{"formula": "clean Mo(110)", "case": "Ru atom (in C8H10O2Ru; bonded to 6 C, and to 2 Mo of the surface) of reacted tricarbonyl(2,3-dimethylbutadiene)ruthenium (split into C8H10O2Ru (on Mo) and CO (on Mo)), adsorbed at an areal density of 0.89/nm²", "xc": "r²SCAN ΔSCF on r²SCAN+rVV10 geometries", "remark": "its lab check passed, but had no case like this; its calibration, in a metal, may not carry over; other products may be lower; less sure for a transition metal in a compound", "ruthenium 3d5/2 electron binding energy below the Fermi level after calibration against a single experimental peak [eV]": 280.41}
{"formula": "hydroxylated α-cristobalite SiO₂(101) (single silanols, 4.9 OH/nm²)", "case": "C atom (in C12H16HfN; bonded to 3 H and C; one of 2 alike) of the adsorbed product of the step O-Hf(MeCp)2(OMe)* + NH3 → O-Hf(MeCp)2(NH2)* + MeOH (earlier: Hf(MeCp)2Me(OMe) binds at O-H and loses Me as CH4), adsorbed at an areal density of 0.61/nm²", "xc": "r²SCAN+rVV10", "remark": "the product may have lower forms", "length of the C–H bond [Å]": 1.09, "internuclear distance of the carbon-carbon bond [Å]": 1.49, "z − z(top heavy atom of the adsorbate-free surface) [Å]": 3.1}
{"formula": "Si at the coincidence interface of Mo(110) with Si-terminated 3C-SiC(111)", "case": "substituting for Mo 3.1 Å from the interface plane, one solute atom per 0.84 nm², matched at 6:5 surface cells, rotated by 19.5°, SiC strained by 2.3% and 0.2%", "xc": "r2SCAN", "remark": "not checked against measurements; an idealized interface, with no sites tried inside the SiC", "solute binding energy relative to a substitutional site in bulk Mo, negative if bound [eV]": -0.10}
{"formula": "Cl at the Cu(111)/TiN(111) coincidence interface with Ti-terminated TiN", "case": "solute at an Cu site, 1.1 Å from the interface plane, 0.66 nm² of interface per solute atom, matching 4:3 surface unit cells, rotated 30°, TiN at -2.4% and -2.4% strain", "xc": "r2SCAN", "remark": "not checked against measurements; an idealized interface, with no sites tried inside the TiN", "solute binding energy relative to a substitutional site in bulk Cu, negative if bound [eV]": -0.91}
{"formula": "amorphous oxide with a metal composition of In:Ga:Zn = 2:1:1", "case": "14 non-hydroxyl O atoms (those within 4 Å of the defect) at interstitial H (charge -1; as a hydroxyl; nearest metals Ga at 2.4 Å, Ga at 2.7 Å, In at 2.7 Å, Ga at 2.8 Å and Ga at 3.1 Å)", "xc": "r2SCAN", "remark": "not checked against measurements; a learned potential made the glass; the structure isn't a minimum in HSE06; it may ionize in a larger cell; metals trap two of the electrons, and in HSE06 such forms are almost never as stable as charge +1; without the cell's charged background, about 0.2 eV higher per unit of positive charge", "average O 1s XPS binding-energy shift (initial-state approximation, referenced to the same atoms without the defect) [eV]": -0.16}
{"formula": "a free-standing (011) film of 12 cation layers cut from polar orthorhombic (Pca21) HfO2", "case": "polar axis c, with 1 × (F⁻ added on the positive face and O replaced by F on the negative face) per 37 Å² cell", "xc": "one-shot HSE06 on r²SCAN+rVV10 orbitals and geometries", "remark": "this method missed its lab check; the k-mesh can miss a band edge", "ionisation potential from the bulk valence band maximum at the positively polarised face [eV]": 9.57, "ionisation potential from the bulk valence band maximum at the negatively polarised face [eV]": 7.31}
{"formula": "Ga dangling bond (backed by three N) with added F near the interface of SiO2 on the polar faces of Al0.25Ga0.75N", "case": "in Al₀.₂₅Ga₀.₇₅N, 0.6 Å from the metal-polar Al₀.₂₅Ga₀.₇₅N(0001)/SiO₂ interface (no. 1)", "xc": "r2SCAN", "remark": "one site in one model; the site was built around H, so may be tight; a lower structure may be missing; the passivant also bonds to other atoms; not checked against measurements", "ΔE_rxn for passivation at E_F = (E_C + E_V)/2 of Al₀.₂₅Ga₀.₇₅N (molecular F₂ reservoir, negative = exothermic) [eV]": -3.76, "passivation reaction energy (negative if exothermic) from HF, releasing 1/2 H2 (Fermi level at mid-gap of Al0.25Ga0.75N) [eV]": -0.95}
{"formula": "AlN", "case": "Hᵢ-Hᵢ associate, charge 0, atom: N with 4 Al at 1.87 to 1.92 Å, 2.1 Å from the defect", "xc": "HSE06 ΔSCF on r²SCAN geometries", "remark": "such values missed their lab check", "N 1s XPS chemical shift relative to the defect-free host [eV]": -0.11}
{"formula": "the reaction AlH2(N(CH3)3)* → AlH(N(CH3)3)* + H* on Al-terminated θ-CuAl2(001)", "xc": "harmonic transition-state theory on r²SCAN+rVV10//rev-vdW-DF2", "remark": "the same calculation in rev-vdW-DF2 missed its lab check on barriers; the surface itself rearranges", "log10(k_1/s⁻¹), forward step, T = 200 °C": 8.1, "log10(k_1/s⁻¹), forward step, T = 300 °C": 9.0, "log10(k_1/s⁻¹), forward step, T = 400 °C": 9.7, "log10 of the reverse reaction rate per site in s⁻¹ at unit coverages and 300 °C": 11.8}
{"formula": "gas-phase dissociation AlMe2(SiCl3) → AlMe(SiCl3) + CH3", "xc": "PBE0-D3(BJ)//ωB97X-D3(BJ)", "remark": "not checked against measurements", "bond dissociation energy D_0 [eV]": 3.33}
{"formula": "Heusler ScNi2Sn", "sg": "Fm-3m", "case": "r2SCAN structure", "xc": "PBEsol", "ballistic conductance per unit area across the (001) plane [×10¹⁵ S/m²]": 0.557, "ballistic conductance per unit area across the (110) plane [×10¹⁵ S/m²]": 0.616, "ballistic conductance per unit area across the (111) plane [×10¹⁵ S/m²]": 0.643}
{"formula": "hydroxylated monoclinic ZrO₂ (1̄11) facet with 4.5 μ-OH groups per nm²", "case": "C atom (in C9H17N2Zr; bonded to H, 2 C and Zr; one of 5 alike) of the adsorbed product of the step O-H* + ZrCp(NMe2)3 → O-Zr(C5H5)(NMe2)2* + HNMe2, adsorbed at an areal density of 0.75/nm²", "xc": "r²SCAN on r²SCAN+rVV10 geometries", "remark": "the product may have lower forms", "ground-state Bader charge of C [e]": -0.15, "q_Bader(C) with the core hole (hole charge included) [e]": -1.29, "screening electrons gained by the adsorbate with the core hole (Bader count, which overstates charge transfer)": 0.19, "spread of initial-state C 1s binding-energy shifts over like sites (maximum minus minimum) [eV]": 0.14}